compound & space group & theory & result \\
\hline
Ba2Cd2As2O & P63/mmc & r²SCAN+rVV10 shifted to the HSE06 gap & refractive index at 589 nm (across c) 3.67; refractive index at 589 nm (along c) 2.96 \\
RbKNiH₆ & No. 156 & r²SCAN+rVV10 shifted to the HSE06 gap & refractive index at 589 nm (across c) 1.87; refractive index at 589 nm (along c) 1.82 \\
Sr₂YInTe₅ & No. 36 & r²SCAN+rVV10 shifted to the HSE06 gap & refractive index at 589 nm (along a) 3.19; refractive index at 589 nm (along b) 3.01; refractive index at 589 nm (along c) 3.41 \\
TlUOsO₆ & No. 74 & r²SCAN shifted to the HSE06 gap & refractive index at 589 nm (along a) 4.94; refractive index at 589 nm (along b) 2.80; refractive index at 589 nm (along c) 2.88 \\